Task: estimate the r²SCAN result for Ce1 N1 P1 Ru1 [P4/nmm, no. 129].
Answer: computed energy band gap 0.00 eV

Task: estimate the HSE result for Ag1 Ga1 Se1 Te1 [I212121, no. 24].
Answer: computed energy band gap 1.28 eV

Task: estimate the r²SCAN result for Cu3SiTe4 [I-42m].
Answer: computed energy band gap 0.00 eV

Task: estimate the an optimally tuned hybrid with spin-orbit coupling result for indium orthoniobate [P2/c, no. 13].
Answer: computed energy band gap 5.23 eV

Task: estimate the HSE result for Ca2NBr [R-3m].
Answer: computed energy band gap 3.55 eV

Task: estimate the r²SCAN result for Rh2 Sc3 Y2 [C2/m, no. 12].
Answer: computed energy band gap 0.00 eV

Task: estimate the HSE result for Ca3 Pb1 Se4 [Pmmm, no. 47].
Answer: computed energy band gap 2.44 eV

Task: estimate the r²SCAN result for Na1 O12 S1 Si2 Ta1 Ti1 [Cc, no. 9].
Answer: computed energy band gap 3.81 eV

Q: What does r²SCAN give for Ge23 Li1 N24 V72 [Fmm2, no. 42]?
A: The computed energy band gap is 0.00 eV.

Task: estimate the HSE result for BaAg3F6 [Cmmm].
Answer: computed energy band gap 1.25 eV

Task: estimate the GW (G₀W₀@r²SCAN) result for Y3Si6N11 [P4bm] (start: r²SCAN).
Answer: computed energy band gap 4.80 eV

Task: estimate the HSE result for orthorhombic BaCu2S2.
Answer: computed energy band gap 2.07 eV
Experiment gives it a band gap of 2.3 eV (α).